Crystal & Space group & System & Functional & Remark & Result & measured \\
\hline
Ti9C4O2 & P-3c1 & He at an interstitial site (He_{i}) & r²SCAN & - & He binding energy (one added atom) -2.39 eV; change in cell volume induced by one extra helium atom 3.0 Å3 & - \\
Mg2PtAu & P4/mmm & - & r²SCAN & - & net magnetic moment μ 0.00 Bohr magnetons per atom & - \\
Ni4SiTe7 & P3m1 & - & r²SCAN & - & net magnetic moment μ 0.00 Bohr magnetons per atom & - \\
CsThSnP3 & Cmcm & NSP calculation & r²SCAN & - & crystal density 4.97 g cm⁻³; cohesive energy per atom 3.81 eV/atom; D(EF) 0.397 per eV per atom & - \\
strontium diazenide & I4/mmm & - & HSE & - & computed direct band gap 1.70 eV & - \\
Sc2Hf8Sn2N9 & P4/mmm & - & r²SCAN & - & mean atomic volume 13.8 Å3/atom & - \\
Cs2HfO3 & Cmce & - & r²SCAN & - & net magnetic moment μ 0.00 Bohr magnetons per atom & - \\
Sr7Mg5Si8O28 & P1 & - & r²SCAN & - & static k value 8.3 & - \\
Co19Si8B4 & C2 & (110) slab & r²SCAN & - & surface energy σ 2.40 J/m2 & - \\
BaSc5Ru4 & P4/nmm & - & GGA-PBEsol & - & bulk modulus 44 GPa & - \\
Ca2Ge7O16 & P-4b2 & - & G0W0@r²SCAN (with r²SCAN's spin-orbit coupling added) & - & computed min. direct gap (G0W0, incl. SOC) 6.03 eV; computed minimum direct gap minus fundamental gap from G0W0 with spin-orbit coupling 0.04 eV & - \\
TiNb3WOsB4 & Pm & - & r²SCAN & - & shear modulus G 192 GPa; E 470 GPa & - \\
Na3AlTe3 & Pnma & - & r²SCAN+rVV10 & - & ε_static (point-charge screening) 9.9 & - \\
Ba2La8Al2As2O3 & I4/mmm & - & r²SCAN+rVV10 & - & bulk modulus 64 GPa & - \\
SrNdGaO4 & Cmcm & (010) slab, against: CdTe & r²SCAN+rVV10 & about 1.7 eV more on a face of like energy; the crystal distorts in a learned potential; 4f levels left out & ionisation potential from a semi-local functional 4.87 eV; CBM depth below vacuum (semi-local functional) 1.09 eV & - \\
FeTi2TaO8 & Pmma & - & r²SCAN+U & - & maximum local magnetic moment 3.85 μB; magnetization 0.00 T; magnetic energy difference ΔE = E_other − EFM (lowest-energy other order) -152 meV per magnetic atom & - \\
antifluorite sodium telluride & - & - & r²SCAN+rVV10 & - & crystal density 3.04 g cm⁻³; cohesive energy per atom 2.69 eV/atom & density = 2.9 g/cm³, cohesive energy = 2.52 eV per atom (heats of formation) \\
PbTa7O19 & P2 & - & r²SCAN & - & mean atomic volume 12.6 Å3/atom & - \\
Li3Ta6W2Ir8Al5Sn3 & R3m & (11-20) slab & r²SCAN & - & surface energy σ 2.40 J/m2 & - \\
CrV2O5 & Cmcm & - & r²SCAN & - & ΔHf -2.55 eV/atom & - \\
Ta3GaGe5 & C2 & (201) slab, slab: large & RPBE & - & RPBE adsorption energy of H -0.21 eV; RPBE adsorption energy of N -0.77 eV; hydrogen adsorption energy minus nitrogen adsorption energy calculated with the RPBE functional 0.56 eV & - \\
FeCo2 & Fmmm & (010) slab, slab: large & r²SCAN & - & r²SCAN adsorption energy of O -0.38 eV & - \\
thorium monoxide & Fm-3m & - & r²SCAN+rVV10 & - & mean atomic volume 16.3 Å3/atom & - \\
MgAl2Se4 & R-3m & - & r²SCANh & - & net magnetic moment μ 0.00 Bohr magnetons per atom & - \\